HSE06 on r²SCAN+rVV10 geometries run on unsupported 5-cation-layer Hf0.5Zr0.5O2 (100) slab cleaved from the antipolar Pbca phase, indexed on a 10.0 × 5.2 × 5.1 Å cell, Hf and Zr in alternate planes, bare (remark: not checked against measurements; the k-mesh can miss a band edge) finished: electron affinity (from the bulk band edge, face with the higher vacuum level) = 3.25 eV, electron affinity (from the bulk band edge, face with the lower vacuum level) = 2.96 eV
HSE06 on r²SCAN+rVV10 geometries run on free-standing (100) slab of monoclinic (P21/c) HfO2 with 6 cation layers, with 2 NH3 taken up on each face per 27 Å² cell (remark: not checked against measurements; sensitive to the arrangement of H; the k-mesh can miss a band edge) finished: electron affinity (from the bulk band edge, mean of both faces) = -0.56 eV
one-shot HSE06 on r²SCAN+rVV10 orbitals and geometries run on a free-standing (011) film of 8 cation layers cut from polar orthorhombic (Pca21) ZrO2, polar axis c, with 3 × (O replaced by 2 F) on each face per 38 Å² cell (remark: not checked against measurements; the k-mesh can miss a band edge) finished: electron affinity (from the bulk band edge, polarization's positive face) = 3.31 eV, electron affinity (from the bulk band edge, polarization's negative face) = 5.04 eV